Simulation summary

- SnGaZn2Pd4 (#123): r²SCAN mean Bader basin volume (Pd) 17.1 Å³, mean Bader basin volume (Zn) 11.6 Å³, mean Bader basin volume (Ga) 12.2 Å³, mean Bader basin volume (Sn) 16.7 Å³
- Zn2Ca3 (#71): r²SCAN mean Bader basin volume (Ca) 18.1 Å³, mean Bader basin volume (Zn) 43.2 Å³
- AlCu2Se3 (#9): r²SCAN mean Bader basin volume (Cu) 14.7 Å³, mean Bader basin volume (Al) 6.5 Å³, mean Bader basin volume (Se) 30.5 Å³
- Sc4PSe3 (#65): r²SCAN mean Bader basin volume (Sc) 11.2 Å³, mean Bader basin volume (P) 27.7 Å³, mean Bader basin volume (Se) 29.2 Å³
- Bi12Rh4Ba (#204): r²SCAN+rVV10 mean Bader basin volume (Ba) 27.1 Å³, mean Bader basin volume (Rh) 20.7 Å³, mean Bader basin volume (Bi) 29.5 Å³
- KPrTiO4 (P4/nmm): r²SCAN mean Bader basin volume (K) 18.4 Å³, mean Bader basin volume (Pr) 16.7 Å³, mean Bader basin volume (Ti) 7.0 Å³, mean Bader basin volume (O) 14.0 Å³
- Ti3Ba3O8 (#2): r²SCAN+U mean Bader basin volume (Ba) 21.9 Å³, mean Bader basin volume (Ti) 9.5 Å³, mean Bader basin volume (O) 13.0 Å³
- La8Zr (I4/mmm): r²SCAN mean Bader basin volume (La) 34.7 Å³, mean Bader basin volume (Zr) 37.1 Å³
- Sn2AgCuLa (#119): r²SCAN mean Bader basin volume (La) 24.6 Å³, mean Bader basin volume (Cu) 17.5 Å³, mean Bader basin volume (Ag) 21.7 Å³, mean Bader basin volume (Sn) 26.3 Å³
- Y6Cu5Zn (Cmmm): r²SCAN mean Bader basin volume (Y) 16.9 Å³, mean Bader basin volume (Cu) 25.2 Å³, mean Bader basin volume (Zn) 25.6 Å³
- PaTlCl6 (#148): r²SCAN+rVV10 mean Bader basin volume (Tl) 32.5 Å³, mean Bader basin volume (Pa) 17.6 Å³, mean Bader basin volume (Cl) 33.3 Å³
- Ag2AlAsSe4 (I-4): r²SCAN+rVV10 mean Bader basin volume (Ag) 23.6 Å³, mean Bader basin volume (Al) 6.5 Å³, mean Bader basin volume (As) 22.6 Å³, mean Bader basin volume (Se) 32.8 Å³